{"compound": "Nb2TiHfSr4O12", "space_group": "I4/mmm", "method": "MACE-MPA-0 (machine-learned potential)", "remark": "doubtful: the cell and its end members may not have kept one structure", "ΔH_mix relative to Sr2TiNbO6 (P4/mmm) and Sr2HfNbO6 (P4/mmm) [meV atom⁻¹]": -0.996}